Computed values

Q: What does HSE give for ScAl3N4 (space group Amm2)?
A: The computed band-gap energy is 4.13 eV.

Task: estimate the HSE result for InSbSe (space group Pnma).
Answer: computed band-gap energy 1.45 eV

Task: estimate the r²SCAN result for Ti6Co5 (space group Cmmm).
Answer: formation energy from the elements -0.27 eV/atom

Q: What does r²SCAN+U give for Zn16NbW7O32 (space group C2)?
A: The volume per atom is 13.3 Å³/atom.

Task: estimate the revTPSS result for TiNb4Mo3 (space group Pmmm).
Answer: formation energy from the elements -0.08 eV/atom

Q: What does r²SCAN+rVV10 give for NdDyTe2 (space group P6_3mc)?
A: The volume per atom is 30.2 Å³/atom.

Q: What does r²SCAN give for La2TlN (space group Cmcm)?
A: The volumetric mass density is 8.39 g/cm³, the signed distance to the hull of all other phases (positive above) is 34 meV atom⁻¹, the cohesive energy (E_coh) is 4.71 eV/atom and the density of states at the Fermi energy is 0.57 per eV per atom.

Task: estimate the r²SCAN result for a (1 0 0)-oriented surface of PdAsSe (space group P2_13) (remark: on (100), C next to Pd, H to Se).
Answer: E_FS(CH4 dissociation, adjacent fragments, r²SCAN) 1.70 eV

Task: estimate the r²SCAN+rVV10 result for RbTlZrSe3 (space group P2_1/m).
Answer: volumetric mass density 5.83 g/cm³, signed distance to the hull of all other phases (positive above) -3 meV atom⁻¹ and cohesive energy (E_coh) 4.20 eV/atom

Task: estimate the r²SCAN result for a neutral O vacancy defect (Vac_O) in La2ZnO4 (space group Pnma).
Answer: ΔM_tot per vacancy 0.00 μB

Task: estimate the r²SCAN with spin-orbit coupling result for In3AsP2 (space group Cc).
Answer: spin-orbit split-off energy Δ_SO (r2SCAN) 0.179 eV, valence-band-edge spin splitting calculated with r²SCAN 0.000 meV, r2SCAN k-linear spin-splitting coefficient at the VBM 0.03 eV Å, Rashba-like share of the spin pattern at the top of the valence band (r2SCAN meta-GGA) 0.00 % and conduction-band-edge spin splitting calculated with r²SCAN 0.000 meV

Q: What does r²SCAN give for Sr5Ge2N6 (space group C2/c)?
A: The formation energy from the elements is -0.81 eV/atom.

Task: estimate the r²SCAN+U+rVV10 result for AlMoO3 (space group P21/m).
Answer: volumetric mass density 4.82 g/cm³ and signed distance to the hull of all other phases (positive above) 108 meV atom⁻¹

Q: What does r²SCAN+rVV10 give for the (100) surface of EuZn2Sn2 (space group P4/nmm)?
A: The work function Φ is 3.90 eV.

Q: What does r²SCAN give for La27RuIr17 (space group P1)?
A: The volumetric mass density is 9.86 g/cm³, the signed distance to the hull of all other phases (positive above) is 14 meV atom⁻¹, the cohesive energy (E_coh) is 5.89 eV/atom and the density of states at the Fermi energy is 0.68 per eV per atom.

Q: What does r²SCAN give for Fe13Si3 (space group Pm-3m)?
A: The E_form of the lowest-energy stoichiometric antisite pair is -0.12 eV.

Task: estimate the r²SCAN result for Ba2DyCu2CoO7 (space group Ima2).
Answer: volumetric mass density 6.77 g/cm³, signed distance to the hull of all other phases (positive above) 12 meV atom⁻¹ and density of states at the Fermi energy 0.23 per eV per atom

Q: What does DD-RSH-CAM with spin-orbit coupling give for Y2O2(O2) (space group C2/m)?
A: The computed band-gap energy is 7.28 eV.

Task: estimate the HSE result for Li5TaO5 (space group C2/m).
Answer: computed band-gap energy 5.44 eV

Task: estimate the r²SCAN result for a (01-12)-oriented surface of Rh2AlGe2 (space group P-3m1).
Answer: surface energy 1.38 J/m²

Q: What does r²SCAN give for a (1 0 1)-oriented surface of Li5GaGe2O8 (space group P2_1)?
A: The surface energy is 0.94 J/m².

Q: What does r²SCAN give for Pd4Ag5 (space group I4/mmm)?
A: The modulus of elasticity in tension is 119 GPa.

Q: What does r²SCAN give for NdInO3 (space group Pnma)?
A: The volumetric mass density is 7.46 g/cm³ and the signed distance to the hull of all other phases (positive above) is -20 meV atom⁻¹.

Task: estimate the r²SCAN result for C in an interstitial position (C_i) in triclinic Sr2V2O7.
Answer: binding energy of a single interstitial C atom -3.61 eV, excess volume of the cell with one added C atom over the pristine cell 7.7 Å3 and C-induced change in net cell magnetic moment (one atom added) 2 μB

Q: What does r²SCAN give for Ce4Ni3Ga16 (space group P4/mmm)?
A: The K_0 is 86 GPa.

Q: What does r²SCAN+rVV10, at 300 K with vibrations give for Sc2BiTe (space group Pbcm)?
A: The equilibrium volume at 300 K (r2SCAN + phonons) is 26.71 Å³/atom.

Q: What does band alignment in G0W0 (on r²SCAN's bands) give for a (1 1 0)-oriented surface of KGaTe2 (space group I-42d) (remark: about 0.5 eV more on a face of like energy)?
A: The quasiparticle ionisation energy (IE) from G_0W_0 is 5.56 eV and the depth of the G0W0 conduction band minimum below the vacuum level at the most stable surface is 3.04 eV.

Q: What does r²SCAN give for SrLaNiRuO6 (space group Pc)?
A: The computed band-gap energy is 1.29 eV.

Task: estimate the HSE result for La6UO12 (space group R-3) (remark: or more).
Answer: effective mass m* of electrons along the axis of smallest mass from the HSE06 hybrid functional 50 m_0 and largest principal electron effective mass (HSE06) 50 m_0

Task: estimate the r²SCAN result for Cs2Bi2O5 (space group P1).
Answer: volumetric mass density 6.18 g/cm³, signed distance to the hull of all other phases (positive above) 11 meV atom⁻¹ and cohesive energy (E_coh) 3.56 eV/atom

Q: What does the study of a defect (r²SCAN, against HSE06's band edges) give for a K-on-Ba substitution (K_Ba) in Ba5Ge2N6 (space group C2/c)?
A: The defect formation energy E_f (E_F at midgap, most favorable chemical potentials) is 1.34 eV.

Q: What does RPBE give for a (1 1 0)-oriented surface of MnCo5Al4 (space group P4/mmm) (remark: on (110), next to Co and Mn)?
A: The activation barrier E_a for N2(ads) dissociation calculated with the RPBE functional is 1.55 eV, the dissociative adsorption barrier of gas-phase N2 (RPBE) is 1.02 eV and the RPBE transition-state energy for N2 dissociation is 1.023 eV.